{"formula": "C in the symmetric tilt Σ3(112)/[1-10] GB of fcc Ir", "case": "substituting for Ir on the boundary plane, one solute atom per 0.72 nm²", "xc": "r²SCAN", "remark": "this method missed its lab check; the solute relaxes over 1 Å off that site", "segregation energy with respect to the interstitial solute in bulk Ir (negative if bound) [eV]": -0.37}
{"formula": "C at the Ir/β-Si3N4 coincidence phase boundary, (111) plane of Ir against (0001) plane of β-Si3N4", "case": "most stable interstitial site, one solute atom per 1.60 nm², matched at 25:3 surface cells, rotated by 30°, Si3N4 strained by 3.2% and 3.2%", "xc": "r²SCAN", "remark": "not checked against measurements; an idealized interface, with no sites tried inside the Si3N4", "segregation energy with respect to the interstitial solute in bulk Ir (negative if bound) [eV]": -2.72}